According to mBEEF, Pb$_{2}$O$_{3}$ in Pnma, No. 62 has a computed bandgap of 0.64 eV.

According to r²SCAN, WMoPtAl$_{9}$ in P312, No. 149 has an a-axis length of 4.924 angstrom and a c of 8.624 angstrom.

According to HSE, the (110) surface of V$_{3}$CoNi$_{2}$ in P4/mmm, No. 123 (8.9-Å-thick slab) has a computed bandgap of 0.00 eV.

According to GGA-PBEsol, a (11$\bar{2}$0) surface slab of Ho$_{2}$CF$_{2}$ (t ≈ 7 Å, outermost Ho atoms replaced with Er) has a magnetization M of 1.40 Bohr magnetons per atom.